Computed values

| formula | system | method | remark | intensity-weighted mean harmonic frequency [1/cm] |
|---|---|---|---|---|
| OH-terminated α-cristobalite SiO2(101) with 4.9 single Si-OH groups per nm² | band of the Si-O stretch of OH bonded to Si (3 modes per cell) at the reacting site after the step Si-O-H* + HfCl4 → Si-O-HfCl3* + HCl (earlier: SiCl4 binds at O-H and loses Cl as HCl, then H2O replaces the grafted group's Cl with OH, releasing HCl (three times)), in-plane cell area of 1.6 nm² | PBEsol | such values missed their lab check in r2SCAN+rVV10; the product may have lower forms | 899 |